Computed values

| Formula | Case | Method | Remark | Result |
|---|---|---|---|---|
| mixed H/Cl-terminated Si(111) obtained by exchanging 5.2 H per nm² for Cl on the fully H-capped top Si atoms | one impact of a neutral 50 eV Ar atom, normal incidence, aimed 0.1 Å from the highest Si atom, on a line passing 0.10 Å from an H 1.5 Å above the top and 0.10 Å from an Si at the top, slab at 0 K, depths below the host's highest atom, negative above it | r²SCAN molecular dynamics | one trajectory, not a mean | kinetic energy of the projectile (at 23.6 fs) 22.26 eV; kinetic energy of the projectile (at 31 fs) 8.00 eV; kinetic energy of the projectile (at 148.6 fs) 0.18 eV; kinetic energy of the projectile (at 249.8 fs) 1.61 eV; kinetic energy of the projectile (at 311.4 fs) 2.21 eV; kinetic energy of the projectile (at 390.6 fs) 2.21 eV |
| reconstructed clean β-Si3N4(0001) | one impact of a neutral 25 eV Cl atom, 0° off-normal, 0 K slab, initial line of flight 1.78 Å from N (z = 0.8 Å) and 0.46 Å from Si (z = 1.9 Å), depth z positive into the slab from the outermost host atom | r²SCAN molecular dynamics | one trajectory, not a mean | kinetic energy of the projectile (at 0.8 fs) 25.37 eV; kinetic energy of the projectile (at 6.1 fs) 25.62 eV; kinetic energy of the projectile (at 11.4 fs) 25.70 eV; kinetic energy of the projectile (at 16.8 fs) 23.94 eV; kinetic energy of the projectile (at 22.8 fs) 13.56 eV; kinetic energy of the projectile (at 25 fs) 6.66 eV |